Calculated properties

formula & system & method & remark & standard deviation over atoms of the initial-state O 1s shift [eV] & lowest initial-state O 1s binding-energy shift (relative to their mean) [eV] & highest initial-state O 1s binding-energy shift (relative to their mean) [eV] \\
\hline
amorphous InGaZnO$_{4}$ with a low mass density of 4.75 g cm⁻³ & 96 O atoms, defect-free quenched configuration #2 & r²SCAN & not checked against measurements; a learned potential made the glass & 0.39 & -0.77 & 1.26 \\